- AlGeP (space group P3m1), Sn at the Ge position (SnGe) (next to 1 Al and 3 Ge), 1 in 8: HSE06 calculated largest gap near E_F 1.024 eV, calculated ε(lowest unoccupied) − ε(highest occupied) 1.024 eV
- Ca3V2O8 (space group C2/m): LDA+U calculated largest gap near E_F 3.549 eV, calculated ε(lowest unoccupied) − ε(highest occupied) 3.549 eV [observed: Ca3V2O8 (R3c): optical gap 3.5 eV (fundamental absorption boundary, optical absorption)]
- HfZrAg2 (space group P4mm), Nb at the Zr position (NbZr), 10% Nb: r2SCAN density of states N(E) averaged over approximately E_F ± 0.4 eV 0.500 states/eV per atom
- Zr4AlAs (space group P4/mcc), (101) surface, 8.4 Å film: HISS (remark: doubtful: it includes the strain energy of another functional's geometry) surface formation energy 1.96 J/m2
- NaYSSe (space group R3m), (11-20) surface, 8.0 Å film: HISS calculated band gap E_g 3.58 eV
- Pd4Ni5 (space group I4/mmm): PET-OMat-S (machine-learned potential) lowest ω_opt(Γ) (< 0 if imaginary) 102.4 cm^-1
- BaCoSi2 (space group Pmmn), (100) surface, 5.8 Å film: r2SCAN surface formation energy 1.07 J/m2
- low-cristobalite BeF2, (001) surface, 8.3 Å film: LDA (remark: doubtful: it includes the strain energy of another functional's geometry) surface formation energy 0.87 J/m2
- SrMg4Ga2 (space group Cmmm), (100) surface, 9.0 Å film: optB88-vdW calculated band gap E_g 0.00 eV
- V4AuSiC2 (space group P-6m2), (11-20) surface, 5.8 Å film: r2SCAN+SOC (remark: doubtful: it includes the strain energy of another functional's geometry) surface formation energy 2.67 J/m2
- MgHgS2 (space group Cm), (010) surface, 8.2 Å film: PBEsol VBM depth below vacuum 6.13 eV
- Cd3Zn3TeS3Se2 (space group Cm), neutral S monovacancy (VS) (site 3 of 3), 36-atom cell, from the pure elements: HSE06 (remark: doubtful: it includes the strain energy of another functional's geometry) formation enthalpy 2.70 eV
- TiNbSn4 (space group I4/mcm), neutral Sn monovacancy (VSn), 24-atom cell: r2SCAN average outward breathing displacement of the defect's nearest neighbours -0.002 angstrom, largest displacement of a host atom 0.735 angstrom
- CoAu2Cu3Sn6 (space group P3m1), neutral Au monovacancy (VAu) (next to 1 Co, 1 Cu and 6 Sn), 36-atom cell: r2SCAN+SOC density of states N(E) averaged over approximately E_F ± 0.4 eV 0.431 states/eV per atom
- Li2ZnGeSe4 (space group Pc), Br substituting for Se (site 3 of 4), 1 in 16: HSE06 substitution energy E_sub 0.42 eV
- MoP, (110)-oriented film, about 8 Å thick, with N for the outermost P: TM workfunction 3.86 eV
- Ni2CuAl4 (space group R-3m): LDA (remark: doubtful: it includes the strain energy of another functional's geometry) ΔH_f -0.49 eV per atom
- V11Ir (space group C2/m), neutral vanadium monovacancy (v_V) (site 1 of 5), 24-atom cell: r2SCAN density of states N(E) averaged over approximately E_F ± 0.4 eV 1.239 states/eV per atom
- Ra2ScSbO6 (space group Fm-3m): r2SCAN-L average electron effective mass 0.61 m0
- In2PbCl2Br2 (space group P-1), Sn at the Pb position (SnPb), 1 in 5: PET-OMAD-S (machine-learned potential) (remark: doubtful: it includes the strain energy of another functional's geometry) substitution energy E_sub 0.41 eV
- trirutile Ta2VO6, Ge at the O position (Ge_O) (site 1 of 2), 1 in 24: Hartree-Fock (remark: not the ground state) total spin moment per cell 12 Bohr magnetons, maximum local spin moment 2.542 Bohr magnetons
- Zr3O (space group R-3c), (10-10) surface, 4.8 Å film: optPBE-vdW (remark: doubtful: it includes the strain energy of another functional's geometry) surface formation energy 1.84 J/m2
- Pd4CuSn (space group C2/m), (010) surface, 4.3 Å film: r2SCAN workfunction 4.61 eV
- CoNiAl5 (space group Cm): optB88-vdW net magnetization 0.07 Bohr magnetons per atom